Crystal & System & Functional & Remark & Result \\
\hline
a-WTaB (atomic ratio W:Ta:B = 50:10:40) & - & r2SCAN meta-GGA & a learned potential made the glass & Kubo-Greenwood resistivity at 300 K 171 μΩ cm \\
amorphous In37Mg27Sn19W17 oxide & - & r2SCAN+rVV10 & a learned potential made the glass & density 6.28 g/cm³ \\
amorphous hafnium lanthanum oxide (La/(Hf+La) = 0.42) & - & r2SCAN+rVV10 & a learned potential made the glass & density 8.027 g/cm³; Young's modulus 108.536 GPa; mean coordination of the cations 6.628; mean bond length 2.285 Å; formation energy -3.764 eV/atom \\
amorphous Si81Sr19 oxide & - & r2SCAN meta-GGA & a learned potential made the glass & formation energy -2.988 eV/atom \\
a-Ge-Se-Te (39 at.% Se and 16 at.% Te, balance Ge) & - & r2SCAN+rVV10 & a learned potential made the glass; its conductivities tend to be high & Cahill-Pohl minimum thermal conductivity at 300 K 0.32 W/(m K); Cahill-Pohl minimum thermal conductivity at high temperature 0.32 W/(m K); longitudinal speed of sound 2.56 km/s; transverse speed of sound 1.42 km/s \\
a-ZrSiO (atomic ratio Zr:Si:O = 16.7:16.7:66.7) & Ge dopant on a Si site, site average & HSE06 hybrid DFT & this method missed its lab check; a learned potential made the glass; often inside a band & vertical level above valence band (charge -1 to -2) 5.40 eV; vertical level below conduction band (charge -1 to -2) 0.16 eV \\
amorphous lead tellurium oxide (Pb/(Pb+Te) = 0.4) & - & r2SCAN+rVV10 & a learned potential made the glass & electronic dielectric constant 4.62; static dielectric constant 25.2 \\
amorphous tantalum aluminum oxide (Ta$_{0.76}$Al$_{0.24}$O$_{2.26}$) & - & r2SCAN with HSE06's shift & a learned potential made the glass & calculated Tauc gap 4.746 eV; refractive index at 633 nm 2.007 \\
amorphous Al2O3 & As on O's site & HSE06 hybrid DFT & this method failed its lab check; a learned potential made the glass & standard deviation over sites of the transition level above valence band (+1/0) 0.56 eV; standard deviation over sites of the transition level above valence band (0/-1) 0.44 eV; standard deviation over sites of the transition level above valence band (+1/-1) 0.24 eV \\
amorphous silicon yttrium aluminum oxide (Y/(Si+Y+Al) = 0.26, Al/(Si+Y+Al) = 0.13) & - & a learned potential & - & density 3.062 g/cm³; number density 71.225 atoms/nm³; mean coordination of the cations 4.647 \\
amorphous Si84Ca16 oxynitride with 65% N & - & r2SCAN meta-GGA & a learned potential made the glass & static dielectric constant 7.929 \\
amorphous Ge14Ga8Te78 & - & r2SCAN+rVV10 & a learned potential made the glass & harmonic heat capacity (500 K) 0.214 J/(g K); harmonic heat capacity (600 K) 0.215 J/(g K) \\
a-InGaZnO (atomic ratio In:Ga:Zn:O = 14.3:14.3:14.3:57.1) & Ta dopant on a Ga site, site average & r2SCAN meta-GGA & the same calculation in HSE06 failed its lab check; a learned potential made the glass & transition level above valence band (+2/0) 2.24 eV \\
Co-B-Mo-Ga metallic glass (12 at.% B, 8 at.% Mo and 5 at.% Ga, balance Co) & - & r2SCAN meta-GGA & a learned potential made the glass; some cells are partly ordered; this method failed its lab check & vibrational thermal conductivity at 300 K 0.93 W/(m K) \\
amorphous lanthanum tantalum aluminum oxide (Ta/(La+Ta+Al) = 0.31, Al/(La+Ta+Al) = 0.25) & - & r2SCAN+rVV10 & a learned potential made the glass & electronic dielectric constant 3.90; static dielectric constant 19.9 \\
a-AlYBON (33.6 at.% Al, 7.3 at.% Y, 4.5 at.% B, 27.9 at.% O and 26.8 at.% N) & - & r2SCAN+rVV10 & a learned potential made the glass & electronic dielectric constant 3.71; static dielectric constant 10.9 \\
a-SiN (atomic ratio Si:N = 45:55, mass density 2.714 g cm⁻³) & - & r2SCAN+rVV10 & a learned potential made the glass & pressure -8.1 GPa \\
FeNiB metallic glass (atomic ratio Fe:Ni:B = 50:25:25) & - & r2SCAN meta-GGA & a learned potential made the glass; this method failed its lab check & vibrational thermal conductivity at 300 K 0.86 W/(m K) \\
amorphous Fe34Co28P24Si14 & - & r2SCAN meta-GGA & a learned potential made the glass & harmonic heat capacity (500 K) 0.507 J/(g K); harmonic heat capacity (600 K) 0.515 J/(g K) \\
a-SiSrON (32.1 at.% Si, 7.5 at.% Sr, 37.4 at.% O and 22.9 at.% N) & - & r2SCAN+rVV10 & a learned potential made the glass; this method failed its lab check; its conductivities tend to be low & Allen-Feldman thermal conductivity (600 K) 1.05 W/(m K) \\
amorphous Si64Al31Mg5 oxide & - & r2SCAN meta-GGA & a learned potential made the glass & static dielectric constant 4.977 \\
amorphous Ge19Te54Se27 & - & r2SCAN+rVV10 & a learned potential made the glass & density 5.061 g/cm³; Young's modulus 18.258 GPa; mean coordination 2.430; mean bond length 2.589 Å; formation energy -0.014 eV/atom \\
a-Se-Ge-In (25 at.% Ge and 13 at.% In, balance Se) & - & r2SCAN+rVV10 & a learned potential made the glass & harmonic heat capacity (500 K) 0.298 J/(g K); harmonic heat capacity (600 K) 0.300 J/(g K) \\
Co-P-Nb metallic glass (11 at.% P and 10 at.% Nb, balance Co) & - & r2SCAN meta-GGA & a learned potential made the glass; this method failed its lab check & vibrational thermal conductivity at 300 K 0.84 W/(m K) \\
amorphous Ti30Mg28Zr23N19 & - & r2SCAN meta-GGA & a learned potential made the glass; some cells are partly ordered & Kubo-Greenwood resistivity at 300 K 224 μΩ cm \\
amorphous silicon barium phosphorus oxide (Ba/(Si+Ba+P) = 0.19, P/(Si+Ba+P) = 0.1) & - & r2SCAN+rVV10 & a learned potential made the glass; this method failed its lab check; its conductivities tend to be low & Allen-Feldman thermal conductivity at 300 K 0.673 W/(m K); thermal diffusivity at 300 K 0.380 mm²/s \\
a-AlHfO (atomic ratio Al:Hf:O = 25:12.5:62.5) & interstitial H & HSE06 hybrid DFT & this method failed its lab check; a learned potential made the glass & standard deviation over sites of the transition level above valence band (+1/-1) 0.39 eV \\
a-Se-Si-As (15 at.% Si and 6 at.% As, balance Se) & - & r2SCAN+rVV10 & a learned potential made the glass & density 3.806 g/cm³; Young's modulus 12.270 GPa; mean coordination 2.360; mean bond length 2.337 Å; formation energy -0.150 eV/atom \\
Fe-P-Co-Si metallic glass (25 at.% P, 22 at.% Co and 5 at.% Si, balance Fe) & - & r2SCAN meta-GGA & a learned potential made the glass & harmonic heat capacity (100 K) 0.246 J/(g K); harmonic heat capacity (150 K) 0.345 J/(g K); harmonic heat capacity (200 K) 0.401 J/(g K); harmonic heat capacity (250 K) 0.434 J/(g K); harmonic heat capacity (300 K) 0.455 J/(g K); harmonic heat capacity (400 K) 0.477 J/(g K) \\
Fe-B-Ni metallic glass (26 at.% B and 10 at.% Ni, balance Fe) & - & r2SCAN meta-GGA & a learned potential made the glass & density 7.36 g/cm³ \\
amorphous niobium zirconium yttrium scandium oxide (Zr/(Nb+Zr+Y+Sc) = 0.3, Y/(Nb+Zr+Y+Sc) = 0.2, Sc/(Nb+Zr+Y+Sc) = 0.16) & - & r2SCAN+rVV10 & a learned potential made the glass; this method failed its lab check; its conductivities tend to be low & Allen-Feldman thermal conductivity (600 K) 1.12 W/(m K) \\
amorphous C61B39 at 3.122 g/cm³ & - & r2SCAN+rVV10 & a learned potential made the glass; the glass is under strong stress; this method failed its lab check; its conductivities tend to be low & Allen-Feldman thermal conductivity at 300 K 2.13 W/(m K); thermal diffusivity at 300 K 0.857 mm²/s \\